When the calcium palladium nitride Ca3PdN in #221 is calculated with DFT (r2SCAN), the E_surf for the lowest-energy termination of the most easily formed face is 0.66 J/m² and the work function ϕ of the energetically favoured termination of the easiest-to-form crystal face is 2.62 eV. We ran r2SCAN+rVV10 on the (0001) surface of KTaN2 in R-3m and found that its E_surf is 0.99 J/m². When Hf2Sc3B4N3 in #166 is calculated with DFT (r2SCAN), the V/N is 10.7 Å³ per atom. When the magnesium platinum hafnium nitride Mg15PtHf16N32 in #115 is calculated with r2SCANh, the theoretical electronic band gap is 0.62 eV. We ran DFT (r2SCAN) on MnTa3O6 in Immm and found that its V/N is 11.7 Å³ per atom. We ran hybrid DFT (HSE06) on CuAgSb2S4 in #11 and found that its theoretical Eg (direct) is 1.69 eV. When SnHfAl2Mg2Na6O12 in #5 is calculated with DFT (r2SCAN), the density is 4.71 g/cm^3, the energy above the convex hull of competing phases is 40 meV/atom and the cohesive energy per atom is 5.12 eV per atom. We ran DFT-PBEsol on the potassium niobium fluoride KNbF6 in #225 and found that its enthalpy of formation is -3.18 eV per atom. We ran DFT (r2SCAN) on the titanium gallium nitride Ti8Ga5N4 in #187 and found that its shear modulus G is 106 GPa and its Young's modulus E is 262 GPa. When CrBO3 in #167 is calculated with r2SCAN+U, the shear modulus G is 125 GPa and the Young's modulus E is 315 GPa. We ran DFT (r2SCAN) on the yttrium aluminum carbide Y3AlC3 in #62 and found that its enthalpy of formation is -0.42 eV per atom. We ran r2SCAN+U on the strontium tantalum vanadium oxide Sr2TaVO6 in #87 and found that its magnetization M is 0.00 μ_B/atom. We ran hybrid DFT (HSE06) on wurtzite-stannite MgCu2SiSe4 and found that its theoretical Eg (direct) is 2.11 eV, its theoretical band gap with SOC is 2.08 eV, its density is 4.61 g/cm^3 and its energy above the convex hull of competing phases is -16 meV/atom. As measured, MgCu2SiSe4 (Pmn21) has a density of 4.676 g/cm³ (orthorhombic, single crystal, calculated from X-ray cell). When CdSrSiS4 in #82 is calculated with r2SCAN+rVV10, the V/N is 23.4 Å³ per atom. We ran r2SCAN+rVV10 on Ga4GeSiTe4 in #156 and found that its V/N is 28.4 Å³ per atom. We ran the study of doping limits (r2SCAN+rVV10, against HSE06's band edges) on Al2Na2Si2Te2Se5S in #1 and found that its EC − EF at the n-type doping limit is 0.87 eV, its VBM-referenced Fermi energy at the hole-doping limit is 1.10 eV and its lower of the n-type and p-type doping limits is 0.87 eV. When GaZnMgS3Cl in #6 is calculated with hybrid DFT (HSE06), the enthalpy of formation is -1.19 eV per atom. When a (10-11)-oriented surface of copper tantalum oxide Cu3Ta4O12 in #161 is calculated with DFT (r2SCAN) (remark: perhaps lowered by a distortion), the E_surf is 1.03 J/m². We ran r2SCAN+U on tetragonal SnTiO3 and found that its enthalpy of formation is -2.47 eV per atom. We ran r2SCAN+rVV10 on a neutral missing O atom (V_{O}) in lithium nickel manganese oxide Li8NiMn3O12 in #3 (oxygen-rich environment) and found that its formation energy E_f is 2.93 eV. We ran DFT (r2SCAN) on the Ta-Nb-Ni compound Ta3NbNi2 in #65 and found that its spin polarization of the current (negative for minority spin) is 0.00 %, its ωp,min over all directions is 3.16 eV, its maximum directional plasma frequency ωp,max is 4.00 eV, its ρλ product is 11.8 10⁻¹⁶ Ω m², its resistivity–mean free path product along the most favorable axis is 9.3 10⁻¹⁶ Ω m² and its (ρλ)_max (worst axis) is 14.7 10⁻¹⁶ Ω m². When Ta2Re2C2N in P63/mmc is calculated with DFT (r2SCAN), the theoretical electronic band gap is 0.00 eV. When the strontium bismuth oxide Sr5Bi3O in #140 is calculated with hybrid DFT (HSE06), the theoretical electronic band gap is 0.13 eV. When the La-Ag-Cd-In compound LaAg2Cd8In in #141 (slab: large) is calculated with RPBE (remark: relaxed again to a volume 9% larger than its try's), the RPBE-calculated hydrogen adsorption energy ΔE_H* is 0.25 eV, the ΔE_CO* (RPBE) is -0.54 eV and the ΔE(*H) − ΔE(*CO) (GGA-RPBE) is 0.79 eV. We ran PBEsol, at the ground state's structure on Y3Rb2BO4N2 in #166 and found that its estimated energy separation from the Ce³⁺ 5d state to the conduction band minimum is 0.56 eV. We ran DFT (r2SCAN) on NiSi3P4 in #121 and found that its enthalpy of formation is -0.29 eV per atom. We ran DFT (r2SCAN) on the titanium manganese cobalt antimonide TiMn2Co4Sb3 in #137 and found that its enthalpy of formation is -0.27 eV per atom. When Te substituting for I (Te_{I}) in lithium mercury iodide LiHgI3 in #82 is calculated with r2SCAN+rVV10, against HSE06's band edges, the donor energy level below the bottom of the conduction band is 1.27 eV, the dopant acceptor ionisation energy from the valence-band edge is 1.31 eV and the energy separation between the deepest defect level and the nearest band edge is 1.01 eV. When the rubidium chromium oxide Rb3Cr7O12 in #12 is calculated with hybrid DFT (HSE06), the theoretical electronic band gap is 4.02 eV. We ran DFT (r2SCAN) on the (201) surface of TiNbAl2 in Cmmm and found that its WF is 4.09 eV. When the rubidium scandium titanium nitride RbSc3Ti2N6 in #164 is calculated with DFT (r2SCAN), the density is 4.66 g/cm^3, the energy above the convex hull of competing phases is 15 meV/atom and the cohesive energy per atom is 6.00 eV per atom. When Pb2HfO6 in Pbcn is calculated with hybrid DFT (HSE06), the theoretical Eg (direct) is 2.14 eV.